Calculated properties

At the PBEsol level, the Σ3 (22-1)/(001)[1-10] asymmetric tilt grain boundary in rock-salt MgO (remark: from thin grains and few k-points, so it can be tenths of an eV off; the two grains' band edges are offset, which narrows the gap) shows a position of the highest occupied level relative to the bulk valence band edge of -0.04 eV and a lowest unoccupied state energy referenced to the bulk conduction-band minimum of -0.98 eV. At the r2SCAN level, the Σ29 (520)[001] symmetric tilt grain boundary in diamond-cubic Si (remark: from thin grains and few k-points, so it can be tenths of an eV off) shows a position of the highest occupied level relative to the bulk valence band edge of -0.16 eV and a lowest unoccupied state energy referenced to the bulk conduction-band minimum of 0.07 eV. At the PBEsol level, the Σ11 (113)[1-10] symmetric tilt grain boundary in diamond-cubic C (remark: from thin grains and few k-points, so it can be tenths of an eV off) shows a position of the highest occupied level relative to the bulk valence band edge of -0.20 eV and a lowest unoccupied state energy referenced to the bulk conduction-band minimum of -0.51 eV.